Compound; Space group; Case; Method; Remark; Computed E_g [eV]; measured
CaAg2ZnF8; C2/m; (010) surface, 6.9 Å film; DFT (PBEsol); doubtful: the gap is so narrow that the bands may be crossed or inverted; 0.07; -
(100)-oriented La3Fe2B2N3 surface; I4/mmm; 3.6 Å film; r2SCAN+rVV10; -; 0.00; -
(110)-oriented ZnAl3 surface; P4/mmm; 10.0 Å film; HISS; -; 0.00; -
YGe; Pnma; -; HSEsol; -; 0.00; YGe (Cmcm): band gap 0 eV (metallic, no gap)
Hf3MoRu2; P4/mmm; (110) surface, 6.8 Å film; hybrid DFT (HSE06); -; 0.00; -
(11-20)-oriented Rb4BeP2 surface; R-3m; 11.5 Å film; hybrid DFT (HSE06); -; 1.00; -
(110)-oriented LaYNi2Ge4 surface; Amm2; 5.9 Å film; r2SCAN+rVV10; -; 0.00; -
PtGe2; Pnnm; (110) surface, 8.5 Å film; hybrid DFT (HSE06); -; 0.00; bulk PtGe2 (Pnnm): band gap 0 eV (metallic, no gap)
CuInS2; -; thin (010)-oriented layer, about 8 Å thick (on the ordered crystal's own axes); hybrid DFT (HSE06); -; 1.84; -
Ti3MoCu2; P4/mmm; -; vdW-DF3-opt1; -; 0.00; -
(110)-oriented BaZnO2 surface; Pna21; 9.6 Å film; MS0; -; 1.71; -
CaLaO4; Cm; (010) surface, 4.0 Å film; DFT (r2SCAN); -; 0.00; -
(001)-oriented LaSbO4 surface; C2/c; 4.1 Å film; hybrid DFT (HSE06); -; 3.75; -
EuOBr; P4/nmm; -; hybrid DFT (HSE06); doubtful; 2.37; -
Sr8Cd2In2SnSi3; Fmm2; -; DFT (LDA); -; 0.00; -
AlBN2; R3m; (11-20) surface, 5.7 Å film; sX-LDA; -; 3.47; -
VRuCoGa; F-43m; (110) surface, 8.2 Å film; DFT (PBEsol); -; 0.00; -
(110)-oriented CaSiN2 surface; I-42d; 9.2 Å film; DFT (r2SCAN); -; 3.16; bulk CaSiN2 (orthorhombic, Pbca): optical gap 4.16 eV (powder, diffuse reflection spectrum)
LiAlO2; I41/amd; (110) surface, 9.6 Å film; hybrid DFT (HSE06); -; 5.20; -
AlGaSe2; Cm; -; DD-RSH-CAM; -; 2.32; -
(100)-oriented Ba2CdB2O6 surface; C2/m; 8.5 Å film; DFT (r2SCAN); -; 3.16; -
ZrPd2Zn2; -; thin (100)-oriented layer, about 11 Å thick (on the ordered crystal's own axes), with Au for the outermost Pd; DFT (PBEsol); -; 0.00; -
(110)-oriented ordered PdIn0.5Al0.5 surface; P4/mmm; 17.3 Å film; DFT (PBEsol); -; 0.00; -
(11-20)-oriented Hf4AuSnN2 surface; P-6m2; 6.5 Å film; DFT (r2SCAN); -; 0.00; -